DFT results

Compound, Symmetry, Case, Method, Remark, Result
reaction Ru(Me-amd)2(CO)2* → Ru(Me-amd)(CO)2* + Me-amd* on Ru(0001) precovered with 12.6 Si per nm², -, "1.59 nm² cell, Me-amd: N,N'-dimethylacetamidinate", optB88-vdW//rev-vdW-DF2, "the same calculation in rev-vdW-DF2 missed its lab check on clean surfaces' barriers; the surface itself rearranges; an adsorbed state may be short-lived; the layer has a lower arrangement that the search missed; the search may have missed a lower arrangement of the layer; the path may rise further; only an estimate, as no saddle converged", activation barrier from the adsorbed reactant 0.01 eV
ZnTe, F-43m, "Cl on Te's site next to interstitial H, in its lowest form at each charge", HSE06, the pair may not be bound; not checked against measurements, transition level above the valence band top at a hydrostatic volume change of -1.5% (+2/0) 0.393 eV; transition level above the valence band top at a hydrostatic volume change of +1.5% (+2/0) 0.542 eV; transition level above the valence band top at -2% biaxial strain in the (001) plane in the most favourable orientation (+2/0) 0.238 eV; transition level above the valence band top at +2% biaxial strain in the (001) plane in the most favourable orientation (+2/0) 0.435 eV; transition level above the valence band top at -1% strain under uniaxial stress along [110] in the most favourable orientation (+2/0) 0.367 eV; transition level above the valence band top at +1% strain under uniaxial stress along [110] in the most favourable orientation (+2/0) 0.460 eV
wurtzite Al0.67Sc0.33N with Mg on 4.17% of the cation sites and Hf on 4.17% of the cation sites, -, "stress-free, one quasi-random Al28Sc16Hf2Mg2N48 cell, uniform polarization reversal through the layered hexagonal structure", PBEsol, the same calculation in r2SCAN+rVV10 missed its lab check; probably an upper bound; real films switch at far lower fields, intrinsic coercive field from the path's steepest slope (forward) 5.9 MV/cm; intrinsic coercive field from the path's steepest slope (backward) 4.7 MV/cm
2H-AlN, -, "complex of hafnium at the aluminum position and zirconium at the aluminum position (Hf_Al–Zr_Al), charge +1, spin 1/2, about C1 symmetry, nucleus: Al with 4 N at 1.88 to 1.90 Å, 5.43 Å from the atom with the most spin, mean of 2 alike", PBEsol on HSE06 geometries, the isotropic part lacks core polarization, isotropic ²⁷Al hyperfine coupling a 15.2 MHz; axial ²⁷Al hyperfine coupling b (A∥ = a + 2b) 0.68 MHz